First-principles data

## an O vacancy with added 2 H near the interface of amorphous Al2O3 on bixbyite In2O3(001), 2.4 Å into the bixbyite In2O3 from interface 1
DFT-HSE06 results
remark: one site in one model; the passivant doesn't stay bonded at the defect; a nearby site is lower; a lower state of another sort isn't counted; its depth differs with its charge; this method missed its lab check
transition level above valence band of bixbyite In2O3 (+4/+2): 2.08 eV